Calculated properties

Calculations on the (11-20) face of barium nitride hydride (Ba2NH) (P-3m1) (film 9.6 angstroms in thickness) with DFT-PBEsol yield an E_surf of 0.62 J/m^2.

With HSE12+SOC, we obtain for the (10-10) surface of Ba2MgF6 (P-3m1) (14.9 Å film) (remark: doubtful: it includes the strain energy of another functional's geometry) an E_surf of 0.61 J/m^2.

Calculations on the (010) surface of MnOF2 (P21/c) (4.9 Å film) with DFT-HSE06 (remark: doubtful: it includes the strain energy of another functional's geometry) yield an E_surf of 0.33 J/m^2.

With DFT-PBEsol, we obtain for the (11-20) face of CsSrBiBr6 (cesium strontium bismuth bromide) (P312) (film 7.6 angstroms in thickness) an E_surf of 0.13 J/m^2.

Calculations on the (110) face of Ba4Mg5La intermetallic (P4/mmm) (film 11.8 angstroms in thickness) with SOGGA (remark: doubtful: it includes the strain energy of another functional's geometry) yield an E_surf of 0.54 J/m^2.

With DFT-HSE06, we obtain for the (110) surface of IrRhAl2 (Fm-3m) (4.2 Å film) (remark: doubtful: it includes the strain energy of another functional's geometry) an E_surf of 2.35 J/m^2.

With DFT-PBEsol, we obtain for the (101) face of Y5PdIn4 intermetallic (P4/mmm) (film 6.9 angstroms in thickness) an E_surf of 1.21 J/m^2.

Calculations on the (100) face of Au4InSnSb2 (gold indium tin antimonide) (I4/mmm) (film 11.3 angstroms in thickness) with optB88-vdW (remark: doubtful: it includes the strain energy of another functional's geometry) yield an E_surf of 0.47 J/m^2.

With DFT-PBEsol, we obtain for the (010) face of Ni3Cu7 intermetallic (C2/m) (film 7.1 angstroms in thickness) an E_surf of 2.12 J/m^2.

With PET-OMAD-S (machine-learned potential), we obtain for the (010) face of YScTe3 (yttrium scandium telluride) (P21/m) (film 8.4 angstroms in thickness) an E_surf of 0.53 J/m^2.

Calculations on the (100) face of Ba2O (barium oxide) (P4/nmm) (film 5.1 angstroms in thickness) with AM05 (remark: doubtful: it includes the strain energy of another functional's geometry) yield an E_surf of 0.35 J/m^2.

Calculations on the (10-10) face of La3Bi2Se (lanthanum bismuth selenide) (P-3m1) (film 7.8 angstroms in thickness) with DFT-PBEsol yield an E_surf of 1.21 J/m^2.

Calculations on the (110) surface of BaCaZnAs2 (Cmc21) (8.4 Å film) with DFT-HSE06 yield an E_surf of 0.82 J/m^2.

Calculations on the (100) face of YMn2Si2 (yttrium manganese silicide) (I4/mmm) (film 5.8 angstroms in thickness) with DFT-HSE06 (remark: doubtful: it includes the strain energy of another functional's geometry) yield an E_surf of 1.68 J/m^2.

Calculations on the (11-20) face of CoAu2CuSn4 intermetallic (P3m1) (film 6.2 angstroms in thickness) with PET-OMat-S (machine-learned potential) yield an E_surf of 0.75 J/m^2.

With DFT-PBEsol, we obtain for the (11-20) face of potassium hexafluorobromate (KBrF6) (R-3m) (film 7.7 angstroms in thickness) an E_surf of 0.04 J/m^2.

Calculations on the (110) face of Ta4W3Mo4 intermetallic (C2/m) (film 13.3 angstroms in thickness) with DFT-PBEsol yield an E_surf of 3.31 J/m^2.

Calculations on the (11-20) face of AgCu3 intermetallic (R-3m) (film 6.6 angstroms in thickness) with DFT-r2SCAN yield an E_surf of 1.31 J/m^2.

Calculations on the (001) surface of AuCu3Al2 (I41/amd) (5.7 Å film) with EAM (force field) yield an E_surf of 1.22 J/m^2.

With DFT-PBEsol, we obtain for the (110) surface of BaCaAu2 (P4/mmm) (5.3 Å film) an E_surf of 0.55 J/m^2.

With optB86b-vdW, we obtain for the (110) face of AgCuSn intermetallic (F-43m) (film 6.4 angstroms in thickness) (remark: doubtful: it includes the strain energy of another functional's geometry) an E_surf of 0.97 J/m^2.

With DFT-PBEsol, we obtain for the (100) face of SrAu2ZnGa intermetallic (I-4m2) (film 10.7 angstroms in thickness) an E_surf of 0.96 J/m^2.

Calculations on the (010) face of AsRuSb (P21/c) (film 9.6 angstroms in thickness) with DFT-HSE06 (remark: doubtful: it includes the strain energy of another functional's geometry) yield an E_surf of 1.36 J/m^2.

Calculations on the (100) face of CsNaPtAs2 (cesium sodium platinum arsenide) (Cmcm) (film 13.6 angstroms in thickness) with PET-OMat-S+D3(BJ) (machine-learned potential) yield an E_surf of 0.50 J/m^2.